DFT results

AgAl6 (R-3) | r²SCAN (remark: without LO-TO splitting) | highest phonon wavenumber at q = 0 (without LO–TO splitting): 304 cm⁻¹